We ran r²SCAN+rVV10 on a surface O atom (bonded to Si, and to Si of the adsorbate; 0.4 Å below the adsorbate-free surface's top heavy atom) beside the adsorbed product of the step O-H* + Si(OEt)4 → O-Si(OEt)3* + EtOH on α-cristobalite SiO2(101) with 4.9 single silanols per nm² (coverage 0.61 per nm²) (remark: the product may have lower forms) and found that its d(O–Si) is 1.61 Å and its surface–adsorbate O–Si bond length is 1.61 Å.